Computed values

amorphous indium zinc oxide with an atomic In:Zn ratio of 5:1, In atom (bonded to 6 O; 2.83 Å from the defect) at two interstitial H from a split H2 (charge 0; as one H on metal and a hydroxyl; the metals nearest to either H are In at 1.8 Å, Zn at 2.3 Å, In at 2.6 Å, In at 2.8 Å and In at 3.2 Å) by HSE06 on r²SCAN geometries (remark: such values missed their lab check, which had only other elements; a learned potential made the glass; the sign means little, as η is near 1) -> quadrupole coupling C_Q of ¹¹⁵In 247 MHz
clean Al(111), ordered monolayer of the phosphonic acid C2H7O3P (R-PO(OH)2 → RPO3H* + ½ H2, R = ethyl), 3.63 molecules per nm², 1 per cell by optB88-vdW on rev-vdW-DF2 geometries (remark: not checked against measurements; noisy by about 0.05 eV) -> work function of the uncoated surface 4.23 eV
a-InGaZnO (In:Ga:Zn = 3:1:1), In atom (neighbours O at 2.09, 2.09, 2.12, 2.25, 2.37 and 2.63 Å; nearest metal Zn at 3.10 Å; 4.82 Å from the defect) at an O vacancy with one H 2.2 Å away (charge 0; as H on metal; the missing O was bonded to 2 In and 1 Ga; the metals nearest to the vacant site are In at 1.7 Å, Ga at 1.9 Å, In at 2.9 Å, Zn at 3.2 Å and In at 3.4 Å) by r2SCAN (remark: not checked against measurements; a learned potential made the glass; it may ionize in a larger cell; this method's Ga and In couplings were 30 to 70% too small in two measured radicals; the isotropic part lacks core polarization; this form is never the stable one in HSE06) -> isotropic ¹¹⁵In hyperfine coupling 187 MHz, principal ¹¹⁵In hyperfine value (smallest in size) 184 MHz, principal ¹¹⁵In hyperfine value (middle in size) 185 MHz, principal ¹¹⁵In hyperfine value (largest in size) 191 MHz
C (space group Fd-3m), Ge on C's site next to Mg on C's site, charge -1, spin 1/2, about Cs symmetry, nucleus: Ge with 4 C at 1.86 to 2.01 Å and 1 Mg at 2.25 Å, part of the defect, 2.01 Å from the atom with the most spin by HSE06 (remark: the isotropic part lacks core polarization) -> principal ⁷³Ge hyperfine value (smallest in size) -8.72 MHz, principal ⁷³Ge hyperfine value (middle in size) -8.99 MHz, principal ⁷³Ge hyperfine value (largest in size) -12.7 MHz
[Fe(C2H7NO)(OH)(H2O)2]⁺ in aqueous solution, distorted trigonal bipyramidal, quintet, ligand bound by 1 alcohol OH and 1 amine N, protonated at coordinated alcohol O; ligand, in any protonation state: ethanolamine by ωB97M-V/SMD//B3LYP-D4 with no outer waters -> intrinsic atomic orbital charge on Fe 1.38 e, intrinsic atomic orbital charge on the ethanolamine ligand 0.21 e, mean intrinsic atomic orbital charge per water ligand 0.08 e, intrinsic atomic orbital charge on the hydroxide ligand -0.75 e, intrinsic atomic orbital charge on the most positive H 0.436 e, spin population on Fe 3.75
Ti2AlN (space group P63/mmc), vanadium-for-titanium substitution by RPBE on r²SCAN geometries (remark: not checked against measurements) -> solution energy (against bulk V and bulk Ti) 0.77 eV
short-circuited Pt(111)/Hf0.5Zr0.5O2(111)/Pt(111) capacitor with the film in the ferroelectric Pca2_1 phase, 6 cation planes thick, ordered alloy, fcc Pt strained to fit the film, abrupt single-domain model, polarization counted from cubic fluorite, with Al in place of all the outermost cations and 1/2 O removed for each outermost cation at its top interface, polarized toward the top interface by r²SCAN+rVV10 (remark: not checked against measurements; an electrode reconstructed) -> out-of-plane electric field in the film (negative if it opposes the polarization) 3.2 MV/cm
sapphire (aluminum oxide), zinc-germanium pair (Zn(Al)–Ge(Al)), charge +1, spin 1/2, about C1 symmetry, nucleus: O with 3 Al at 1.87 to 1.94 Å and 1 Zn at 2.08 Å, 2.58 Å from the atom with the most spin by HSE06 -> isotropic ¹⁷O hyperfine coupling a -28.7 MHz, axial ¹⁷O hyperfine coupling b (A∥ = a + 2b) -35.6 MHz, quadrupole coupling eQVzz/h of ¹⁷O -3.87 MHz, field-gradient asymmetry η 0.82, net spin on the atom (in its Voronoi cell) 0.211 electrons, net s spin on the atom (in its PAW sphere) 0.005 electrons
layered hexagonal GaN co-doped with 16.7 cat% Mg and 16.7 cat% Zr, held flat, clamped to the wurtzite phase's (0001) plane at 0% biaxial strain, one quasi-random Ga32Mg8Zr8N48 cell by LDA (remark: not checked against measurements) -> lattice constant a 3.260 Å, lattice constant c 4.840 Å
gas-phase oxidative addition of CH3CH2I at the rhodium complex Rh(acac)(cod) to form Rh(C2H5)(acac)(cod)I, acac: acetylacetonate, cod: 1,5-cyclooctadiene by transition-state theory with Eckart tunneling on ωB97M-V//ωB97X-D3(BJ) (remark: this method missed its lab check on rates; may be far slower at low pressure; backside and radical paths weren't searched) -> log10 of the reaction probability per collision (100 °C, high-pressure limit) -25.6, log10 of the reaction probability per collision (200 °C, high-pressure limit) -21.5, log10 of the reaction probability per collision (300 °C, high-pressure limit) -18.8, log10 of the reaction probability per collision (400 °C, high-pressure limit) -16.9
rutile germania (space group P42/mnm), nitrogen-fluorine pair (N(O)–F(O)), charge +1, spin 1/2, about C2v symmetry, nucleus: Ge with 4 O at 1.81 to 1.89 Å, 1 N at 1.89 Å and 1 F at 2.07 Å, 1.89 Å from the atom with the most spin, mean of 2 alike by HSE06 (remark: the isotropic part lacks core polarization) -> isotropic ⁷³Ge hyperfine coupling a 22.8 MHz, axial ⁷³Ge hyperfine coupling b (A∥ = a + 2b) 0.49 MHz
HfZrO4 (HZO) (space group Pc), nitrogen-gallium pair (N(O)–Ga(Hf)), an ordered alloy, in its lowest form at each charge by HSE06 (remark: its two charges lie on unlike sites or axes; not checked against measurements) -> transition level above valence band (+2/+1) 2.02 eV, pressure coefficient of the transition level's height above the valence band (+2/+1) 0 meV/GPa, pressure coefficient of the transition level's depth below the conduction band (+2/+1) 11 meV/GPa
non-crystalline SiO2 with 4.1 F atoms per square nanometre, etch step (*O)SiF3 + Cl(g) → *O• + SiClF3(g) (Cl• breaking the last Si-O back bond, from the Si side; once the site has reacted with 2 HF), at a site where one Si atom starts bonded to F at 1.56, F at 1.57, F at 1.57, O at 1.60 Å, 1.45 nm² cell by HSE06-D3(BJ)//r²SCAN+rVV10 with a ωB97M-V cluster correction (remark: not checked against measurements; one patch of a glass that a learned potential made; one site of one small amorphous model; the surface is metastable, as it has a lower form) -> desorption energy of the gaseous product 0.55 eV
a-InGaZnO (In:Ga:Zn = 4:1:1), O atom (bonded to 4 In; 3.35 Å from the defect) at an O vacancy (charge 0; the missing O was bonded to 4 In; nearest metals In at 1.8 Å, In at 2.0 Å, In at 2.4 Å, In at 2.7 Å and In at 3.6 Å) by HSE06 on r²SCAN geometries (remark: such values missed their lab check; a learned potential made the glass; it may ionize in a larger cell) -> quadrupole coupling C_Q of ¹⁷O -2.81 MHz
As2Se3 (amorphous), reaction As-Se + NH3 → As-NH2 + H-Se of one molecule with one As-Se bond, at one 2.41 Å bond picked as typical, with the attacked As bonded to 3 Se, and the leaving Se to 2 As at an angle of 94° to the bond by transition-state theory on r²SCAN+rVV10 (remark: not checked against measurements; a learned potential made the glass; other bonds change too; includes the molecule's move from another atom, where it may react more easily; a higher saddle may lie on the way; no tunnelling or back reaction) -> log10 of the prefactor in s⁻¹ (including the zero-point term, 25 °C) 15.9, log10 of the rate constant in s⁻¹ (once the molecule is beside the bond, 400 °C) 0.6, log10 of the prefactor in s⁻¹ (including the zero-point term, 400 °C) 14.6, log10 of the rate constant in s⁻¹ (once the molecule is beside the bond, 900 °C) 6.3, log10 of the prefactor in s⁻¹ (including the zero-point term, 900 °C) 14.3
(0001) surface of β-Si3N4 bearing 6.0 NH2 and 6.0 NH per square nanometer, band of the antisymmetric N-H stretch of weakly hydrogen-bonded NH2 bonded to Hf and Si (one mode per cell) at the reacting site after the step N-Hf(NH2)(NEtMe)2* + NH3 → N-Hf(NH2)2(NEtMe)* + HNEtMe (earlier: Hf(NEtMe)4 binds at N-H and loses NEtMe as HNEtMe, then NH3 replaces the grafted group's NEtMe with NH2, releasing HNEtMe), 1.5 nm² cell by PBEsol (remark: not checked against measurements; the product may have lower forms; rough, from few k-points) -> infrared intensity (per cell, summed over both in-plane directions) 34 km/mol
GaN (gallium(III) nitride), vacancy-tin pair (V(N)–Sn(Ga)), charge +1, spin 1/2, about C1 symmetry, nucleus: Ga with 4 N at 1.94 to 1.96 Å, 5.18 Å from the atom with the most spin by r²SCAN on HSE06 geometries -> quadrupole coupling eQVzz/h of ⁶⁹Ga 7.85 MHz, net spin on the atom (in its Voronoi cell) 0.009 electrons
the second transition state in the aqueous oxidation of the Si-H bond of Si(OH)3-H by H2O2 with F⁻, 3 further explicit waters, etchant at 1 mol/L, its parts already together, multistep oxidation; at this point: H-O forms, Si-H breaks, O-O breaks and H transfer by B3LYP-D4/C-PCM -> Si-H distance (bond to the leaving group) 1.606 Å, magnitude of the imaginary frequency 685 cm-1
In_i in amorphous LaAlO3, charge +1, Fermi level at mid-gap, mean over cells' lowest sites by PBEsol on r²SCAN geometries (remark: not checked against measurements; a learned potential made the glass) -> solution energy (against bulk In) 0.97 eV, solution energy (against a free In atom) -1.75 eV
Si(100)-(2×1):H with one H per dimer Si atom, one impact of a neutral 50 eV Ar atom, incident at 75° from the normal, on a line that passes 1.98 Å from H 1.4 Å above the top and 1.01 Å from H 1.4 Å above the top, slab at 0 K, depths below the host's highest atom, negative above it by r²SCAN molecular dynamics (remark: one trajectory, not a mean) -> gain in potential energy (at 0.8 fs) -0.01 eV, gain in potential energy (at 5 fs) 0.05 eV, gain in potential energy (at 9.2 fs) 0.21 eV, gain in potential energy (at 13.4 fs) 0.38 eV, gain in potential energy (at 17.6 fs) 0.35 eV, gain in potential energy (at 21.8 fs) 0.22 eV
the aqueous cleavage of the Ti-O bond of Ti(OSiH3)2(OH)-OSiH3 (a cluster model of a silicate of Ti) by HF with H3O⁺, 3 further explicit waters, etchant at 1 mol/L, its parts already together, a path on which the metal first binds the new group by LC-ωPBE-D3(BJ)/SMD//B3LYP-D4 (remark: this method missed its lab check; the metal has fewer neighbors than in many solids, so may react far more easily than its film; the metal may hold too few waters; ωB97M-V's barriers on metals are below measured ones; forms with a further bridge, which can be much lower, were left out) -> Gibbs energy barrier at 25 °C (largest rise from the reactants or any minimum reached first) 36.3 kJ/mol, log10 of the Eyring rate per bond in s⁻¹ (25 °C, 1 mol/L of preassociated etchant) 6.4
4L GaS (AbbA/CaaC/AbbA/BaaB), sites lettered from the bottom, anions in capitals by optB86b-vdW (remark: not checked against measurements) -> calculated band gap 1.80 eV
in-plane diffusion of the B interstitial within the (131) twin boundary in C54 TiSi2, with a the shortest axis and c the longest by PBEsol (remark: not checked against measurements) -> migration barrier (along [10-1]) 1.89 eV, migration barrier (in the plane, perpendicular to [10-1]) 1.89 eV, migration barrier in the easiest direction minus the bulk's 0.14 eV, migration barrier in the easiest direction minus the bulk's, plus the segregation energy -0.16 eV
amorphous InGaZnO4 surface carrying 6.9 × 10¹⁴ OH/cm², band of the skeletal bend at C bonded to three C and N (mixed with the rock of CH3 bonded to C; the highest in wavenumber of 3 such; one mode per cell) at the reacting site before the step O-H* + O-SiH2(NHtBu)* → (O)2SiH2* + tBuNH2 (earlier: SiH2(NHtBu)2 binds at O-H and loses NHtBu as tBuNH2), 1.2 nm² cell by r²SCAN+rVV10 (remark: not checked against measurements; one small patch, and a learned potential made the glass) -> infrared intensity (per cell, field normal to the surface) 0.0 km/mol
gaseous SbCl3(OH2), name: aquatrichloroantimony by G0W0@ωB97X-D3(BJ)//ωB97X-D3(BJ) (remark: not checked against measurements) -> binding energy of occupied level 8 (counted from the highest, with levels of like energy grouped) 13.9 eV, binding energy of occupied level 9 (counted from the highest, with levels of like energy grouped) 14.3 eV, binding energy of occupied level 10 (counted from the highest, with levels of like energy grouped) 15.7 eV, binding energy of occupied level 11 (counted from the highest, with levels of like energy grouped) 18.5 eV, binding energy of occupied level 12 (counted from the highest, with levels of like energy grouped) 19.5 eV, binding energy of occupied level 13 (counted from the highest, with levels of like energy grouped) 24.7 eV
bixbyite In2O3 (space group Ia-3), interstitial Al, charge +3 by PBEsol (partly with r²SCAN force constants) + T-matrix (remark: not checked against measurements; the defect's scattering is probably a little low; a charged defect's resonance can depend on the cell's size) -> lowest resonant phonon-scattering frequency (sharp or broad, from the scattering phase shifts) 1.8 THz
monoclinic hafnia, copper-nitrogen pair (Cu(i)–N(O)), charge -1, spin 1/2, on the O site with 4 Hf at a mean 2.20 Å, about C1 symmetry by DD-PBE0 on HSE06 geometries (remark: this charge is never the stable one) -> net spin on all the Cu atoms 0.26 electrons, net spin on all the Hf atoms 0.39 electrons, net spin on all the N atoms 0.01 electrons, net spin on all the O atoms 0.34 electrons
IrSi (space group Pnma), interstitial He, most stable site, He next to 4 Si and 5 Ir, He taken from He gas by r2SCAN (remark: not checked against measurements) -> solution energy (without zero-point energy) 3.47 eV, solution energy (with zero-point energy) 3.61 eV
Cu-for-Mo substitution at the coincidence interface of O-terminated α-quartz SiO2(0001) on tetragonal MoSi2(110), one solute atom per 1.59 nm², matched at 9:7 surface cells, rotated by 19°, SiO2 strained by 4.4% and 4% by PBEsol (remark: the same calculation in r2SCAN missed its lab check; an idealized interface, with no sites tried inside the SiO2; the partner has distorted; the conductor would break within itself first; the fracture surfaces are metastable; the bare oxygen-rich face may have a lower form) -> Rice-Wang change in the work of separation per solute atom (negative if embrittling) (solute on the MoSi2 fracture surface) -0.87 eV
reaction MoO2Br2* + H* → MoO2Br* + HBr* on Si-terminated Mo5Si3(110) by rev-vdW-DF2 (remark: this method puts whole depositions too far uphill) -> reaction energy (each species adsorbed separately) 1.24 eV
amorphous indium zinc oxide with an atomic In:Zn ratio of 2:1, O atom (of a hydroxyl; neighbours Zn at 2.05 Å (which has 5 O), In at 2.20 Å (6 O); H at 0.969 Å; 0.97 Å from the defect) at interstitial H (charge +1; as a hydroxyl; nearest metals Zn at 2.4 Å, In at 2.6 Å, In at 2.8 Å, In at 2.8 Å and In at 3.4 Å), 1 eV broadening, energy scale calibrated to ZnO's measured peak by r²SCAN with half a core hole (remark: such values missed their lab check; a learned potential made the glass; includes a lasting rearrangement of the glass) -> onset of the O K-edge absorption (where the cross-section reaches 0.25 Mb) 532.65 eV, centroid of the O K-edge absorption (over 528 to 548 eV) 539.60 eV, peak energy of the O K-edge absorption (1st of 3 peaks) 535.4 eV, peak energy of the O K-edge absorption (2nd of 3 peaks) 537.9 eV, peak energy of the O K-edge absorption (3rd of 3 peaks) 540.2 eV
polar orthorhombic (Pca21) ZrO2 with Al on 6.25% of the cation sites and H on 3.12% of the anion sites, stress-free, one quasi-random Zr30Al2O62H2 cell, uniform polarization reversal with oxygen crossing the cation planes, through Pbcm by LDA (remark: the same calculation in r2SCAN+rVV10 missed its lab check; real films switch at far lower fields) -> intrinsic coercive field from the path's steepest slope (forward) 13.9 MV/cm, intrinsic coercive field from the path's steepest slope (backward) 12.9 MV/cm